- HfZrO4 (space group P2_1/c), (001) slab, 8.1 Å film: DFT-PBE surface energy 1.36 J/m2